DFT results

r2SCAN run on La6Fe13Sn (space group I4/mcm) finished: V/N = 20 Å³/atom
r2SCAN run on Ba2Pd5As4 (space group Fmmm) finished: PDOS(E_F) of barium 5d orbitals per eV per atom of Ba = 0.26, PDOS(E_F) of palladium 4d orbitals per eV per atom of Pd = 0.25, PDOS(E_F) of arsenic 4s orbitals per eV per atom of As = 0.032, PDOS(E_F) of arsenic 4p orbitals per eV per atom of As = 0.51
r2SCAN run on L12 NbZn3 finished: EFG tensor eigenvalue V_zz for Nb = 0.00 ×10²¹ V/m², EFG tensor eigenvalue V_zz for Zn = 6.82 ×10²¹ V/m², Zn-site field-gradient asymmetry parameter = 0.00, abs(C_Q) for Zn = 20.1 MHz, highest-frequency Zn NQR line = 6.04 MHz
r2SCAN run on TaAl28 (space group I-43m, no. 217) finished: calculated energy band gap = 0.0 eV